Calculated properties

## Cs2CaHf11N16 (space group P-3m1), NSP calculation
r²SCAN results
V/N: 15.6 Å³ per atom

## Na2SnCl6(01-15) surface (space group R-3), against: GaAs
r²SCAN+rVV10 results
ionization energy calculated with the slab's functional: 7.90 eV
electron affinity (EA) from the exchange-correlation functional used for the slab: 4.28 eV